## Pt8B2P (C2/m)
r2SCAN meta-GGA results
interband contribution to ε2 at 3 eV: 16
interband contribution to ε2 at 5 eV: 9.0

## LaAc2ThBi4 (P2/m)
r2SCAN+rVV10 results
interband contribution to ε2 at 0.5 eV: 1.1
interband contribution to ε2 at 0.75 eV: 0.29
interband contribution to ε2 at 1 eV: 0.32
interband contribution to ε2 at 1.25 eV: 2.8
interband contribution to ε2 at 1.5 eV: 7.2
interband contribution to ε2 at 2 eV: 10

## Sc2ZnAl9 (P4/mmm)
r2SCAN meta-GGA results
interband contribution to ε2 at 0.5 eV: 116
interband contribution to ε2 at 0.75 eV: 71
interband contribution to ε2 at 1 eV: 46
interband contribution to ε2 at 1.25 eV: 39
interband contribution to ε2 at 1.5 eV: 45
interband contribution to ε2 at 2 eV: 36

## Ca2NiRhN2 (Pmmm)
r2SCAN meta-GGA results
interband contribution to ε2 at 3 eV: 5.7
interband contribution to ε2 at 5 eV: 3.1